Computed values

[r²SCAN] NiAuZn6 (C2/m): density of states at the Fermi energy = 0.25 per eV per atom
[r2SCAN+rVV10] CrMo2Te4Se2 (R3m): stiffness coefficient c11 = 126 GPa, stiffness coefficient c12 = 30.4 GPa, stiffness coefficient c13 = 18.3 GPa, stiffness coefficient c33 = 48.3 GPa, stiffness coefficient c44 = 15.2 GPa, stiffness coefficient c14 = 1.4 GPa
[r²SCAN] Mg5Sn4Bi (P4/mmm): resistivity–mean free path product along the worst axis = 14.4 ×10⁻¹⁶ Ω m²
[HSE06] Ba4NiOs2O12 (R-3m): calculated bandgap = 0.78 eV
[r2SCAN shifted to the HSE06 gap+SOC] Bi(N3)3 (bismuth(III) azide) (P-1): index of refraction at 589 nm along a principal axis tilted 29° from a = 2.25, n(589 nm) at 49° from c = 2.62, refractive index at 589 nm in a direction 26° from the b axis = 2.72
[r²SCAN] NiPt6Au (P4/mmm): average volume of nickel atoms by Bader partitioning = 9.8 Å^3, average volume of platinum atoms by Bader partitioning = 15.9 Å^3, average volume of gold atoms by Bader partitioning = 15.5 Å^3
[r²SCAN] Sc6TcTl2 (P-62m): lightness (L*) = 71, a* value = 2, CIE b* = -4, C* = 5
[r²SCAN] Zr6NiSi2 (P-62m): real dielectric function ε1(633 nm) = 1.3, imaginary permittivity ε″ at 633 nm = 18